Task: estimate the PBE0-D3(BJ)//ωB97X-D3(BJ) result for the gas-phase ion-pair formation e⁻ + Ge(GeH3)Cl3 → GeCl3⁻ + GeH3⁺ + e⁻ (remark: not checked against measurements).
Answer: thermodynamic threshold energy at 0 K 7.10 eV

Q: What does r2SCAN give for wurtzite ZnO alloyed with Be at 8.33% of the cation sites ((0001) epitaxial film, -1% biaxial strain, alloy modeled by one Zn$_{44}$Be$_{4}$O$_{48}$ SQS) (remark: not checked against measurements)?
A: The κ$_{⊥}$ (static, perpendicular to c, fixed strain) is 8.53 and the static k value along c at fixed strain is 9.37.

Task: estimate the r2SCAN+rVV10 result for the etch reaction 1/2 Al2O3(s) + 3 HCl(g) + pyridine(g) → AlCl3(py)(g) + 1.5 H2O(g) (py = pyridine) of Al$_{2}$O$_{3}$(s) in R-3c.
Answer: energy of the overall reaction per atom removed -0.30 eV

Task: estimate the HISS result for S incorporated on the O sublattice (S$_\text{O}$) in monoclinic zirconia (O site in a shell of 3 Zr, mean radius 2.09 Å, charge states +6 and +5 with net moments of 0 μB and 1 μB respectively, the +5 state being metastable) (remark: it has rearranged away from the named sites; one charge is never the lowest (negative U); an unsure charge correction; such barriers missed their lab check, and real ones can be far lower).
Answer: Marcus activation energy for electron capture by the defect in charge state +6 0.05 eV

Q: What does r2SCAN+rVV10 give for a Pca2_1 HfO$_{2}$ (011) slab in vacuum (8 cation layers) (polar c direction, ε$_{∥}$ = +3% (biaxial), both faces bare, their signs taken from the polarization as cut) (remark: not checked against measurements; the film left that phase as it relaxed, and what it became depends on the search)?
A: The cation interlayer distance d_7,8, counted from the positive polar face is 1.034 Å.

Q: What does DLPNO-CCSD(T)/CBS//B3LYP-D4 plus ωB97M-V/SMD solvation with no outer waters and a literature proton hydration energy give for the reversible dissociation of C$_{2}$H$_{2}$O$_{4}$(aq) to C$_{2}$HO$_{4}$⁻(aq) and H⁺(aq) (ligand, in any protonation state: oxalate) (remark: the same calculation in ωB97M-V/SMD missed its lab check; the method's mean absolute error on like measurements is 3.2 log units)?
A: The pKa value at 25 °C is 0.4.

Task: estimate the DD-r2SCAN result for a vacancy–N defect pair (Vac$_\text{O}$–N$_\text{O}$) in hexagonal lanthanum oxide in P$\bar{3}$m1, no. 164 (ground-state configuration in each charge state) (remark: the supercell may bias an open shell's anisotropy; not checked against measurements).
Answer: biaxial strain coefficient of the formation energy, (001) plane, tensile strain positive, charge state q = 0 -127 meV/% and formation energy change per unit tensile strain under [100] uniaxial stress, defect charge 0 -24 meV/%

Task: estimate the ωB97M-V/SMD//B3LYP-D4 result for HCl-mediated Ta–O bond scission in the Ta$_{2}$O$_{5}$ model cluster TaO(OH)$_{2}$-OTaO(OH)$_{2}$ in water (3 additional explicit water molecules, 1 M preassociated etchant, incoming ligand binds to the metal first) (remark: this method missed its lab check; includes the metal's uptake of water; the metal may hold too few waters; forms with a further bridge, which can be much lower, were left out).
Answer: E$_{el}$(reactant complex) − E$_{el}$(separated reactants) -159.3 kJ/mol, electronic energy of TS1 (Ta–Cl bond formation) relative to the isolated reactants -129.0 kJ/mol, INT electronic energy vs. separated reactants (non-water ligand added to metal, target bond unbroken) -162.0 kJ/mol and electronic energy of the product complex relative to the isolated reactants -131.0 kJ/mol